{"formula": "NaAlO2", "sg": "I-42d", "xc": "r2SCAN", "remark": "without LO-TO splitting", "highest-frequency Γ mode without LO–TO splitting [cm⁻¹]": 812}
{"formula": "SrMgPd₂", "sg": "R3̄m, no. 166", "xc": "r2SCAN", "remark": "without LO-TO splitting", "highest-frequency Γ mode without LO–TO splitting [cm⁻¹]": 281}
{"formula": "Zr₂Ta₂CoIrSi₄", "sg": "C222, no. 21", "xc": "MACE-MPA-0 (machine-learned potential)", "remark": "without LO-TO splitting", "highest-frequency Γ mode without LO–TO splitting [cm⁻¹]": 492}
{"formula": "H2InI5", "sg": "P1", "xc": "MACE-MPA-0+D3(BJ) (machine-learned potential)", "remark": "without LO-TO splitting", "highest-frequency Γ mode without LO–TO splitting [cm⁻¹]": 1844}
{"formula": "W8NbMo", "sg": "P-1", "case": "-4.5% biaxial strain in the (001) plane, other dimensions held", "xc": "r2SCAN", "remark": "without LO-TO splitting", "highest-frequency Γ mode without LO–TO splitting [cm⁻¹]": 311}
{"formula": "Mo2Ag2Cu", "sg": "I4mm", "case": "at 8 GPa", "xc": "PET-OMat-S (machine-learned potential)", "remark": "without LO-TO splitting", "highest-frequency Γ mode without LO–TO splitting [cm⁻¹]": 235}
{"formula": "BaSrPt₂Ge₆", "sg": "Amm2, no. 38", "case": "-1% uniaxial strain along [001]", "xc": "PBEsol", "remark": "without LO-TO splitting", "highest-frequency Γ mode without LO–TO splitting [cm⁻¹]": 239}
{"formula": "MgCd₂O₃", "sg": "P3̄m1, no. 164", "case": "-0.75% biaxial strain in the (0001) plane", "xc": "r2SCAN", "remark": "without LO-TO splitting", "highest-frequency Γ mode without LO–TO splitting [cm⁻¹]": 529}